| Crystal | Space group | Case | Method | Remark | Result |
|---|---|---|---|---|---|
| cubic C | Fd-3m | B_C-Ge_C, charge +1 | r²SCAN | such values missed their lab check; one k-point can split like atoms by about 0.3 eV | average change in carbon 1s binding energy from its perfect-crystal value for 3 atoms 1.8 Å from the defect center (initial-state approximation) 0.55 eV; average change in carbon 1s binding energy from its perfect-crystal value for 3 atoms 2.3 Å from the defect center (initial-state approximation) 0.05 eV; average change in carbon 1s binding energy from its perfect-crystal value for 2 atoms 2.6 Å from the defect center (initial-state approximation) 0.78 eV; average change in carbon 1s binding energy from its perfect-crystal value for 3 atoms 3.0 Å from the defect center (initial-state approximation) 1.29 eV; carbon 1s initial-state chemical shift in binding energy, referenced to the perfect lattice and averaged over the 2 atoms in the lower-valued of 2 distinct sets lying 3.4 Å from the centre of the defect 0.88 eV; carbon 1s initial-state chemical shift in binding energy, referenced to the perfect lattice and averaged over the 3 atoms in the higher-valued of 2 distinct sets lying 3.4 Å from the centre of the defect 0.94 eV |
| 4H-CSi | - | Ti_Si-F_i, 4H polytype, charge -1, on the Si site with 4 C at 1.89 to 1.90 Å | r²SCAN | such values missed their lab check | C 1s initial-state CLS (binding-energy scale, perfect-crystal reference) of one atom at a distance of 3.0 Å from the defect centre -0.93 eV; Si 2p initial-state CLS (binding-energy scale, perfect-crystal reference) of one atom at a distance of 3.5 Å from the defect centre -0.31 eV; average change in silicon 2p binding energy from its perfect-crystal value for 2 atoms 3.9 Å from the defect center (initial-state approximation) -0.32 eV; average change in silicon 2p binding energy from its perfect-crystal value for 2 atoms 4.7 Å from the defect center (initial-state approximation) -0.52 eV |